Calculated properties

PtNbHfS₆ (P3m1), neutral S-site vacancy (V_S) (site 3 of 6), 36-atom supercell by r2SCAN+D3(BJ) → electronic DOS in a window of about ±0.4 eV centered on the Fermi energy 0.182 states/eV per atom
W2Ru3Ir3 (P-6m2), Hf substituting for W (site 1 of 2), 1 in 6 by r2SCAN+rVV10 → electronic DOS in a window of about ±0.4 eV centered on the Fermi energy 0.677 states/eV per atom
ZnAu₂Pt (P4mm) by r2SCAN+rVV10 → electronic DOS in a window of about ±0.4 eV centered on the Fermi energy 0.286 states/eV per atom
Zn₃Ag₂Au₆ (C2/m) by GGA-PBEsol → electronic DOS in a window of about ±0.4 eV centered on the Fermi energy 0.246 states/eV per atom
Al₃Co₄Hf (P4/mmm), Zr on the Hf site (Zr_Hf), site fraction 1/4 by r2SCAN+rVV10 → electronic DOS in a window of about ±0.4 eV centered on the Fermi energy 0.404 states/eV per atom, spin polarization ratio near the Fermi energy 44.82 %, net μ_spin per cell 5.912 Bohr magnetons, highest spin magnetic moment among all atomic sites 0.560 Bohr magnetons
GaPd₂Sr (P6₃/mmc), neutral interstitial H atom (Hᵢ), 32-atom supercell by r2SCAN+SOC → electronic DOS in a window of about ±0.4 eV centered on the Fermi energy 0.409 states/eV per atom
AlZnBaSi₂ (I-4m2), neutral Ba-site vacancy (V_Ba), 25-atom supercell by optPBE-vdW → electronic DOS in a window of about ±0.4 eV centered on the Fermi energy 0.303 states/eV per atom
MoNbTaP₃ (P3m1) by optB86b-vdW → electronic DOS in a window of about ±0.4 eV centered on the Fermi energy 0.364 states/eV per atom
rock-salt InSe (Fm-3m), Sc substituting for In, 12.5% Sc by LAK (remark: doubtful: the k-mesh, or the interpolation on it, may be too coarse) → electronic DOS in a window of about ±0.4 eV centered on the Fermi energy 0.394 states/eV per atom
In3S4 (I41/amd), Fe substituting for In (4-fold site), 1 in 12 by GGA-PBEsol → electronic DOS in a window of about ±0.4 eV centered on the Fermi energy 0.305 states/eV per atom, spin polarization ratio near the Fermi energy -36.00 %, net μ_spin per cell 2.575 Bohr magnetons, highest spin magnetic moment among all atomic sites 2.683 Bohr magnetons
Zr2V3Ir (R-3m) by r2SCAN meta-GGA → electronic DOS in a window of about ±0.4 eV centered on the Fermi energy 0.775 states/eV per atom, G_Hill 75.25 GPa, Young's modulus (Voigt–Reuss–Hill average) 199.1 GPa, c11 270.6 GPa, c12 127.3 GPa, c13 147.8 GPa
SnRu₂U₂ (P4/mbm) by GGA-PBEsol → electronic DOS in a window of about ±0.4 eV centered on the Fermi energy 1.981 states/eV per atom
Ni3B (Cmcm) by DFT-LDA → electronic DOS in a window of about ±0.4 eV centered on the Fermi energy 0.844 states/eV per atom
Ru₆NbTa₂Ti₃ (P-3m1) by rev-vdW-DF2 → electronic DOS in a window of about ±0.4 eV centered on the Fermi energy 1.118 states/eV per atom
Nb2FeB2 (P4/mbm), neutral B vacancy, 30-atom cell by HSE06 hybrid DFT → electronic DOS in a window of about ±0.4 eV centered on the Fermi energy 0.268 states/eV per atom, spin polarization ratio near the Fermi energy -1.83 %, net μ_spin per cell 13.55 Bohr magnetons, highest spin magnetic moment among all atomic sites 2.978 Bohr magnetons
ZrNbCN (Pmm2) by DFT-LDA → electronic DOS in a window of about ±0.4 eV centered on the Fermi energy 0.336 states/eV per atom
V7Ir (I4/mmm), neutral V-on-Ir antisite, 32-atom cell by r2SCAN meta-GGA → electronic DOS in a window of about ±0.4 eV centered on the Fermi energy 1.147 states/eV per atom
Sr3Fe2GaO9 (P-3m1) by r2SCAN+rVV10 → electronic DOS in a window of about ±0.4 eV centered on the Fermi energy 0.138 states/eV per atom, spin polarization ratio near the Fermi energy 62.39 %, highest spin magnetic moment among all atomic sites 2.958 Bohr magnetons
Al₅Cu (P-3m1), Mn on the Cu site (Mn_Cu), site fraction 1/4 by GGA-PBEsol → electronic DOS in a window of about ±0.4 eV centered on the Fermi energy 0.438 states/eV per atom, spin polarization ratio near the Fermi energy -4.65 %, net μ_spin per cell 2.203 Bohr magnetons, highest spin magnetic moment among all atomic sites 2.227 Bohr magnetons
Sr8PtBi5 (I-4), neutral Sr vacancy (9-fold site), 28-atom cell by r2SCAN meta-GGA → electronic DOS in a window of about ±0.4 eV centered on the Fermi energy 0.247 states/eV per atom
NbTaSr₂O₆ (P4/mmm) by r2SCAN meta-GGA → electronic DOS in a window of about ±0.4 eV centered on the Fermi energy 0.245 states/eV per atom
AlAg₄Mg₃ (R-3m), neutral Ag-site vacancy (V_Ag) (14-fold site), 32-atom supercell by HISS → electronic DOS in a window of about ±0.4 eV centered on the Fermi energy 0.242 states/eV per atom
Ir3Ni7 (C2/m) by HSE06 hybrid DFT → electronic DOS in a window of about ±0.4 eV centered on the Fermi energy 0.890 states/eV per atom
AuPd₃Te₈ (C2/m) by r2SCAN meta-GGA → electronic DOS in a window of about ±0.4 eV centered on the Fermi energy 0.474 states/eV per atom
MgZr2Ti (P4/mmm), neutral H interstitial, 36-atom cell by HSE06 hybrid DFT → electronic DOS in a window of about ±0.4 eV centered on the Fermi energy 0.609 states/eV per atom
Hf3Ta2C5 (C2/m), neutral C vacancy (site 2 of 3), 30-atom cell by r2SCAN+D3(BJ)-ATM → electronic DOS in a window of about ±0.4 eV centered on the Fermi energy 0.230 states/eV per atom
CuPd₂Y (Fmmm) by GGA-PBEsol → electronic DOS in a window of about ±0.4 eV centered on the Fermi energy 0.306 states/eV per atom
Al₃ErC₃ (P6₃/mmc), neutral Al-site vacancy (V_Al) (3-fold site), 42-atom supercell by GGA-PBEsol → electronic DOS in a window of about ±0.4 eV centered on the Fermi energy 0.704 states/eV per atom, spin polarization ratio near the Fermi energy -67.37 %, net μ_spin per cell 16.19 Bohr magnetons, highest spin magnetic moment among all atomic sites 2.762 Bohr magnetons
RuY₆O₁₂ (R-3) by r2SCAN meta-GGA → electronic DOS in a window of about ±0.4 eV centered on the Fermi energy 0.280 states/eV per atom, spin polarization ratio near the Fermi energy 69.71 %, highest spin magnetic moment among all atomic sites 1.316 Bohr magnetons
Al2PAs (P-6m2) by r2SCAN+SOC → electronic DOS in a window of about ±0.4 eV centered on the Fermi energy 0.187 states/eV per atom
Ni₂NpSi₂ (I4/mmm) by r2SCAN meta-GGA → electronic DOS in a window of about ±0.4 eV centered on the Fermi energy 0.998 states/eV per atom, highest spin magnetic moment among all atomic sites 3.370 Bohr magnetons
Al₂Ga₈Zn (P4/mmm) by DFT-LDA → electronic DOS in a window of about ±0.4 eV centered on the Fermi energy 0.373 states/eV per atom